Calculations on hafnium titanate (HfTiO$_4$) (P$\bar{4}$m2, no. 115) with r²SCAN yield a density of 7.732 g cm⁻³, a nearest-neighbor distance averaged over all atoms of 1.976 Å, a unit-cell parameter a of 3.476 Å, a unit-cell edge length c of 5.160 Å and a mean Ti-site bond distance (CN = 4) of 1.953 Å. As measured, HfTiO4 (Pbcn) has a density of 7.21 g/cm³.